MACE-MPA-0 (machine-learned potential) run on ZrTiC2 (P4/mmm) finished: volume = 11.9 Å³ per atom